Simulation summary

Calculations on an In atom (bonded to 6 O at 2.13 to 2.32 Å) (the lower in coupling of 2 such) in indium zinc oxide (amorphous, 5 In per 1 Zn) (non-defective cell, melt-quench realization 1) with r2SCAN meta-GGA (remark: such values missed their lab check, which had only other elements; a learned potential made the glass) yield a quadrupole coupling C_Q of ¹¹⁵In of -164 MHz and a field-gradient asymmetry η of 0.28.

With r2SCAN meta-GGA, we obtain for an In atom (bonded to 6 O; 3.64 Å from the defect) at an O vacancy holding one H (charge -1; as H on metal; the missing O was bonded to 1 In, 2 Ga and 1 Zn; nearest metals Zn at 1.6 Å, In at 2.0 Å, Ga at 2.3 Å, In at 3.2 Å and Ga at 3.4 Å) in low-density amorphous InGaZnO4 (5.24 g/cm³) (remark: such values missed their lab check, which had only other elements; a learned potential made the glass; it may ionize in a larger cell; metals trap two of the electrons, and in HSE06 such forms are almost never as stable as charge +1) a quadrupole coupling C_Q of ¹¹⁵In of 269 MHz and a field-gradient asymmetry η of 0.74.

Calculations on an In atom (bonded to 5 O at 2.07 to 2.26 Å) in amorphous indium gallium zinc oxide with an atomic ratio of In:Ga:Zn = 3:1:1 (non-defective cell, melt-quench realization 4) with HSE06 on r²SCAN geometries (remark: such values missed their lab check, which had only other elements; a learned potential made the glass) yield a quadrupole coupling C_Q of ¹¹⁵In of -156 MHz.

With r2SCAN meta-GGA, we obtain for an In atom (with a share of the trapped electrons; neighbours O at 2.12, 2.23, 2.29 and 2.51 Å; H at 2.33 Å; nearest metal In at 2.98 Å; 2.1 Å from the defect) at an O vacancy holding one H (charge -1; as H on metal; the missing O was bonded to 2 In and 1 Zn; nearest metals Zn at 1.8 Å, In at 2.1 Å, In at 2.3 Å, In at 3.3 Å and In at 3.4 Å) in amorphous indium gallium zinc oxide with an atomic ratio of In:Ga:Zn = 2:1:3 (remark: such values missed their lab check, which had only other elements; a learned potential made the glass; metals trap two of the electrons, and in HSE06 such forms are almost never as stable as charge +1; includes a lasting rearrangement of the glass; the sign means little, as η is near 1) a quadrupole coupling C_Q of ¹¹⁵In of 230 MHz and a field-gradient asymmetry η of 0.96.

With r2SCAN meta-GGA, we obtain for an In atom (bonded to 5 O at 2.07 to 2.23 Å) in amorphous indium gallium zinc oxide with an atomic ratio of In:Ga:Zn = 3:1:2 (non-defective cell, melt-quench realization 5) (remark: such values missed their lab check, which had only other elements; a learned potential made the glass) a quadrupole coupling C_Q of ¹¹⁵In of 324 MHz and a field-gradient asymmetry η of 0.39.

With HSE06 on r²SCAN geometries, we obtain for an In atom (bonded to 5 O; 3.16 Å from the defect) at interstitial H (charge +1; as a hydroxyl; nearest metals Ga at 2.4 Å, In at 2.6 Å, Zn at 2.6 Å, Ga at 2.8 Å and In at 3.1 Å) in amorphous indium gallium zinc oxide with an atomic ratio of In:Ga:Zn = 3:2:1 (remark: such values missed their lab check, which had only other elements; a learned potential made the glass) a quadrupole coupling C_Q of ¹¹⁵In of 124 MHz.

With HSE06 on r²SCAN geometries, we obtain for an In atom (bonded to 5 O; 3.86 Å from the defect) at an O vacancy (charge +2; the missing O was bonded to 2 In, 1 Ga and 1 Zn; nearest metals Zn at 1.9 Å, Ga at 2.0 Å, In at 2.4 Å, In at 2.6 Å and Ga at 3.3 Å) in amorphous In-Ga-Zn oxide (In:Ga:Zn = 2:1:2) (remark: such values missed their lab check, which had only other elements; a learned potential made the glass) a quadrupole coupling C_Q of ¹¹⁵In of 270 MHz.

With r²SCAN with semicore states, we obtain for an In atom (bonded to 6 O at 2.09 to 2.27 Å) in In2O3 in the amorphous phase (non-defective cell, melt-quench realization 4) (remark: such values missed their lab check, which had only other elements; a learned potential made the glass) a quadrupole coupling C_Q of ¹¹⁵In of 193 MHz.

Calculations on an In atom (bonded to 4 O and 1 H; to 5 O without the defect; 1.90 Å from the defect) at an O vacancy holding one H (charge +1; as H on metal; the missing O was bonded to 2 In and 2 Zn; nearest metals Zn at 1.9 Å, In at 2.1 Å, In at 2.5 Å, Zn at 3.0 Å and Ga at 3.4 Å) in amorphous indium gallium zinc oxide with an atomic ratio of In:Ga:Zn = 1:1:2 with HSE06 on r²SCAN geometries (remark: such values missed their lab check, which had only other elements; a learned potential made the glass) yield a quadrupole coupling C_Q of ¹¹⁵In of 160 MHz.

Calculations on an In atom (bonded to 6 O; 3.29 Å from the defect) at interstitial H (charge -1; as H on metal; nearest metals Zn at 1.7 Å, In at 2.0 Å, Zn at 2.7 Å, In at 2.8 Å and In at 3.2 Å) in indium zinc oxide (amorphous, 2 In per 1 Zn) with HSE06 on r²SCAN geometries (remark: such values missed their lab check, which had only other elements; a learned potential made the glass; usually not the lowest form at this charge) yield a quadrupole coupling C_Q of ¹¹⁵In of 117 MHz.

With LAK on r²SCAN geometries, we obtain for an In atom (bonded to 6 O; 3.50 Å from the defect) at an O vacancy (charge +2; the missing O was bonded to 3 In and 1 Zn; nearest metals In at 2.1 Å, Zn at 2.5 Å, In at 2.6 Å, In at 2.6 Å and In at 3.5 Å) in indium zinc oxide (amorphous, 1 In per 1 Zn) (remark: such values missed their lab check, which had only other elements; a learned potential made the glass; includes a lasting rearrangement of the glass) a quadrupole coupling C_Q of ¹¹⁵In of -210 MHz.

With r2SCAN meta-GGA, we obtain for an In atom (bonded to 5 O; 2.90 Å from the defect) at interstitial H (charge +1; as a hydroxyl; nearest metals Ga at 2.5 Å, Ga at 2.6 Å, In at 2.7 Å, In at 2.8 Å and In at 2.9 Å) in indium gallium oxide (amorphous, 2 In per 1 Ga) (remark: such values missed their lab check, which had only other elements; a learned potential made the glass) a quadrupole coupling C_Q of ¹¹⁵In of 268 MHz and a field-gradient asymmetry η of 0.31.

Calculations on an In atom (bonded to 5 O; 2.16 Å from the defect) at an O vacancy holding one H (charge -1; as H on metal; the missing O was bonded to 3 In; nearest metals In at 1.9 Å, In at 2.2 Å, In at 2.4 Å, In at 2.5 Å and Ga at 3.6 Å) in amorphous indium gallium zinc oxide with an atomic ratio of In:Ga:Zn = 5:1:6 with LAK on r²SCAN geometries (remark: such values missed their lab check, which had only other elements; a learned potential made the glass; it may ionize in a larger cell; metals trap two of the electrons, and in HSE06 such forms are almost never as stable as charge +1; includes a lasting rearrangement of the glass) yield a quadrupole coupling C_Q of ¹¹⁵In of -202 MHz.

With LAK on r²SCAN geometries, we obtain for an In atom (with a share of the trapped electrons; neighbours O at 2.11, 2.23, 2.27 and 2.46 Å; nearest metal Ga at 2.66 Å; 4.24 Å from the defect) at interstitial H (charge -1; as a hydroxyl; nearest metals Ga at 2.4 Å, Ga at 2.5 Å, Ga at 2.9 Å, In at 3.1 Å and Ga at 3.3 Å) in amorphous indium gallium zinc oxide with an atomic ratio of In:Ga:Zn = 1:4:1 (remark: such values missed their lab check, which had only other elements; a learned potential made the glass; metals trap two of the electrons, and in HSE06 such forms are almost never as stable as charge +1) a quadrupole coupling C_Q of ¹¹⁵In of -444 MHz and a field-gradient asymmetry η of 0.17.

Calculations on an In atom (bonded to 5 O; to 6 O without the defect; 2.10 Å from the defect) at an O vacancy (charge +2; the missing O was bonded to 2 In and 2 Zn; nearest metals In at 2.1 Å, Zn at 2.6 Å, Zn at 2.6 Å, In at 2.7 Å and Zn at 3.2 Å) in indium zinc oxide (amorphous, 1 In per 3 Zn) with r2SCAN meta-GGA (remark: such values missed their lab check, which had only other elements; a learned potential made the glass; includes a lasting rearrangement of the glass) yield a quadrupole coupling C_Q of ¹¹⁵In of -272 MHz and a field-gradient asymmetry η of 0.73.

Calculations on an In atom (bonded to 5 O at 2.06 to 2.15 Å) in amorphous In-Ga-Zn oxide (In:Ga:Zn = 1:1:4) (defect-free, quenched sample 4) with HSE06 on r²SCAN geometries (remark: such values missed their lab check, which had only other elements; a learned potential made the glass) yield a quadrupole coupling C_Q of ¹¹⁵In of 209 MHz.

With r2SCAN meta-GGA, we obtain for an In atom (with a share of the trapped electrons; neighbours O at 2.12, 2.18, 2.38 and 2.42 Å; nearest metal Ga at 2.64 Å; 2.2 Å from the defect) at an O vacancy holding one H (charge -1; as H on metal; the missing O was bonded to 1 In and 3 Ga; nearest metals Ga at 1.8 Å, Ga at 2.2 Å, In at 2.2 Å, Ga at 2.4 Å and Ga at 3.0 Å) in amorphous indium gallium zinc oxide with an atomic ratio of In:Ga:Zn = 1:3:2 (remark: such values missed their lab check, which had only other elements; a learned potential made the glass; metals trap two of the electrons, and in HSE06 such forms are almost never as stable as charge +1; includes a lasting rearrangement of the glass) a quadrupole coupling C_Q of ¹¹⁵In of -311 MHz and a field-gradient asymmetry η of 0.68.

With r2SCAN meta-GGA, we obtain for an In atom (bonded to 5 O at 2.08 to 2.23 Å) (the lower in coupling of 2 such) in amorphous indium gallium zinc oxide with an atomic ratio of In:Ga:Zn = 10:1:1 (non-defective cell, melt-quench realization 4) (remark: such values missed their lab check, which had only other elements; a learned potential made the glass) a quadrupole coupling C_Q of ¹¹⁵In of -181 MHz and a field-gradient asymmetry η of 0.70.

With LAK on r²SCAN geometries, we obtain for an In atom (bonded to 6 O; 3.36 Å from the defect) at interstitial H (charge +1; as a hydroxyl; nearest metals Ga at 2.4 Å, In at 2.5 Å, Zn at 2.8 Å, Ga at 2.9 Å and In at 3.4 Å) in amorphous indium gallium zinc oxide with an atomic ratio of In:Ga:Zn = 2:2:1 (remark: such values missed their lab check, which had only other elements; a learned potential made the glass) a quadrupole coupling C_Q of ¹¹⁵In of 254 MHz.

With LAK on r²SCAN geometries, we obtain for an In atom (bonded to 5 O; 3.93 Å from the defect) at an O vacancy holding one H (charge -1; as H on metal; the missing O was bonded to 1 In, 1 Ga and 2 Zn; nearest metals Ga at 1.7 Å, Zn at 2.1 Å, In at 2.5 Å, Zn at 2.9 Å and Zn at 3.5 Å) in amorphous indium gallium zinc oxide with an atomic ratio of In:Ga:Zn = 4:2:3 (remark: such values missed their lab check, which had only other elements; a learned potential made the glass; it may ionize in a larger cell; metals trap two of the electrons, and in HSE06 such forms are almost never as stable as charge +1) a quadrupole coupling C_Q of ¹¹⁵In of 254 MHz.

With LAK on r²SCAN geometries, we obtain for an In atom (bonded to 6 O; 3.38 Å from the defect) at interstitial H (charge -1; as H on metal; nearest metals Zn at 1.6 Å, In at 1.8 Å, In at 3.2 Å, In at 3.4 Å and Ga at 3.5 Å) in amorphous indium gallium zinc oxide with an atomic ratio of In:Ga:Zn = 2:1:1 (remark: such values missed their lab check, which had only other elements; a learned potential made the glass; usually not the lowest form at this charge; includes a lasting rearrangement of the glass; the sign means little, as η is near 1) a quadrupole coupling C_Q of ¹¹⁵In of 209 MHz.

Calculations on an In atom (bonded to 5 O at 2.08 to 2.24 Å) in amorphous In-Zn oxide (In:Zn = 1:2) (defect-free, quenched sample 2) with LAK on r²SCAN geometries (remark: such values missed their lab check, which had only other elements; a learned potential made the glass) yield a quadrupole coupling C_Q of ¹¹⁵In of 185 MHz.

Calculations on an In atom (bonded to 5 O; 3.62 Å from the defect) at an O vacancy (charge 0; the missing O was bonded to 2 In, 1 Ga and 1 Zn; nearest metals Ga at 1.3 Å, In at 2.0 Å, In at 2.4 Å, Zn at 2.5 Å and In at 3.5 Å) in amorphous In-Ga-Zn oxide (In:Ga:Zn = 4:1:1) with LAK on r²SCAN geometries (remark: such values missed their lab check, which had only other elements; a learned potential made the glass) yield a quadrupole coupling C_Q of ¹¹⁵In of 207 MHz.

With LAK on r²SCAN geometries, we obtain for an In atom (bonded to 5 O; to 6 O without the defect; 2.33 Å from the defect) at an O vacancy (charge 0; the missing O was bonded to 3 In and 1 Ga; nearest metals In at 2.0 Å, In at 2.1 Å, In at 2.3 Å, Ga at 2.6 Å and In at 3.5 Å) in amorphous indium gallium zinc oxide with an atomic ratio of In:Ga:Zn = 5:1:3 (remark: such values missed their lab check, which had only other elements; a learned potential made the glass; it may ionize in a larger cell) a quadrupole coupling C_Q of ¹¹⁵In of -167 MHz.

With LAK on r²SCAN geometries, we obtain for an In atom (bonded to 6 O; 3.91 Å from the defect) at an O vacancy (charge +2; the missing O was bonded to 1 In and 2 Ga; nearest metals Ga at 1.7 Å, Ga at 1.8 Å, In at 2.1 Å, Ga at 3.0 Å and Ga at 3.2 Å) in indium gallium oxide (amorphous, 1 In per 1 Ga) (remark: such values missed their lab check, which had only other elements; a learned potential made the glass) a quadrupole coupling C_Q of ¹¹⁵In of 273 MHz.